Formula, Symmetry, Method, ΔE_mix vs. R-3m YAgSeTe and R-3m YAgSTe [meV per atom]
Ag4SSe3Te4Y4, "Pm, no. 6", HSE06, 3.550